First-principles data

compound & space group & functional & result \\
\hline
rhombohedral PuThO$_4$ & #166 & r²SCAN+U & magnetisation 0.56 T \\
tetragonal ordered VMn$_2$Ge$_{0.5}$Si$_{0.5}$ & #123 & r2SCAN & magnetisation 1.05 T; spin polarisation at Fermi level 26 % \\